HSE06 hybrid DFT predicts that the C-O pair (C_i–O_i) in 4H-SiC (charge-state-specific ground-state geometry) (remark: not checked against measurements) has a shift of the defect formation energy on -1.5% hydrostatic volume change, q = +1, Fermi level pinned at the valence band maximum of 405 meV, a shift of the defect formation energy on +1.5% hydrostatic volume change, q = +1, Fermi level pinned at the valence band maximum of -391 meV, a formation enthalpy change of the defect in charge state +1 with -2% equibiaxial strain in the (001) plane, Fermi energy at the valence-band edge of 593 meV, a formation enthalpy change of the defect in charge state +1 with +2% equibiaxial strain in the (001) plane, Fermi energy at the valence-band edge of -398 meV, a formation enthalpy change of the defect in charge state +1 with uniaxial loading along [100] to -1% strain, preferred orientation, Fermi energy at the valence-band edge of 70 meV and a formation enthalpy change of the defect in charge state +1 with uniaxial loading along [100] to +1% strain, preferred orientation, Fermi energy at the valence-band edge of -113 meV.